gas-phase dissociative ionization e⁻ + Ta(NMe2) → Ta + NMe2⁺ + 2 e⁻ by B2GP-PLYP-D3(BJ)//ωB97X-D3(BJ) (remark: not checked against measurements; spin-contaminated; an atom's spin-orbit lowering may be too small; a ground state's spin is unsure; the ion is taken intact, though it has a lower isomer) -> thermodynamic threshold (T = 0 K) 12.42 eV